| Formula | Symmetry | System | Functional | Remark | Mean atomic volume [Å^3/atom] |
|---|---|---|---|---|---|
| ordered W0.5Mo0.5O3 | P4cc | (001) biaxial strain, ε = -1.6% | DFT-LDA | - | 12.4 |
| Ga2AlN3 | P3m1 | +2.4% uniaxial strain parallel to [0001] | revPBE | - | 12.1 |
| CuAgIn5Sn | P4mm | 0.5 GPa | DFT (PBEsol) | - | 21.9 |
| HfTaSiGe | Pm | - | DFT (PBEsol) | - | 16.3 |
| Pt2CoIrSi8 | R3m | - | DFT (PBEsol) | - | 14.9 |
| ZrHfSiO6 | P2 | at 1.5 GPa | PET-MAD-S 1.6 (machine-learned potential) | - | 20.3 |
| MnCu3 | Cmmm | +0.75% uniaxial strain parallel to [010] | SevenNet-0 (machine-learned potential) | not the ground state | 12.4 |
| ordered Mg0.4Cd0.4Hg0.2Se | R3m | - | DFT (PBEsol) | - | 27.6 |